Crystal  Space group  System  experimental value  Method  Remark  Surface formation energy [J m⁻²]
Sc2MgO(10-11) surface  R-3m  -  -  r²SCAN  -  1.27
MgRhP(211) surface  P213  -  -  r²SCAN  perhaps lowered by a distortion  0.87
Ba2LuOsO6  Fm-3m  (100) surface  -  r²SCAN  may be polar  1.26
ZrTiC(100) surface  C2/m  -  -  r²SCAN  -  1.73
Hf2TiN  P63/mmc  (20-23) surface  -  r²SCAN  -  2.12
hexagonal WC  P-6m2  (10-11) surface  WC (P-6m2): mean surface energy = 2.8 J/m²  r²SCAN  -  4.05
Mg3BN3 (magnesium boronitride)  P63/mmc  (21-30) surface plane  -  r²SCAN  -  1.23
Zr3Zn3N(110) surface  Fd-3m  -  -  r²SCAN  -  1.93
RaSr2O3(10-13) surface  P-3m1  -  -  r²SCAN  -  0.59
RbAu3Ga2(111) surface  Pnma  -  -  r²SCAN  -  0.62
K2AgAu(001) surface  Amm2  -  -  r²SCAN  -  0.16
monazite-type strontium selenate(001) surface  -  -  -  r²SCAN+rVV10  -  0.55
stannite-type AZTS(001) surface  -  -  -  r²SCAN+rVV10  may be polar  1.29
Cr3Rh7(001) surface  C2/m  -  -  r²SCAN  -  2.54
Fe8Al2Si  C2/m  (31-1) surface  -  r²SCAN  -  2.19
CaAg10Zn2  Fmmm  (113) surface  -  r²SCAN  -  0.98
As2OS2(20-1) surface  P-1  -  -  r²SCAN+rVV10  may be polar  0.29
Ba4Nb2O9(0001) surface  P63/m  -  -  r²SCAN  may be polar  1.27
Th2Tl3(310) surface  P4/m  -  -  r²SCAN  -  0.91
B19 WIr(100) surface  Pmma  -  -  r²SCAN  -  2.84
MnCo5Al4(111) surface  P4/mmm  -  -  r²SCAN  -  2.47
MoRu8(100) surface  I4/mmm  -  -  r²SCAN  -  2.87
Ti5Os(30-1) surface  C2/m  -  -  r²SCAN  -  2.28
Y3AuO(110) surface  Pnma  -  -  r²SCAN+rVV10  -  1.52